formula & symmetry & system & method & calculated widest gap near the Fermi level [eV] & calculated gap between filled and empty levels [eV] & expt. \\
\hline
ordered AlP$_{0.8}$As$_{0.2}$ & R3m, no. 160 & neutral Al monovacancy (site 3 of 5), 70-atom simulation cell & DFT (PBE) & 1.101 & 0.047 & - \\
InGa7As8 & P1 & C substituting for As (site 5 of 8), 1 in 16 & r2SCAN meta-GGA & 0.574 & 0.000 & - \\
γ-LiV$_2$O$_5$ & - & - & r2SCAN meta-GGA & 1.647 & 0.727 & - \\
ordered GaSe$_{0.25}$S$_{0.75}$ & P3m1, no. 156 & neutral S antisite on the Se site, 32-atom simulation cell & HSE06@PBE & 2.133 & 2.133 & - \\
Mg$_3$In$_2$SiO$_8$ & P1, no. 1 & - & optB88-vdW & 2.471 & 2.471 & - \\
ordered AlP$_{0.5}$As$_{0.5}$ & R3m, no. 160 & biaxially strained by +1.2% in the (0001) plane ({111} in cubic notation) & PBEsol0 & 2.707 & 2.707 & - \\
HCdOCl & P6$_3$mc, no. 186 & - & HSE06 hybrid DFT & 4.095 & 4.095 & - \\
Ta2O5 & Cmmm & neutral O vacancy (site 2 of 3), under -1% of biaxial strain in the (001) plane, 28-atom cell & r2SCAN meta-GGA & 1.594 & 1.080 & undoped Ta2O5 (phase not stated): band gap = 3.9 eV \\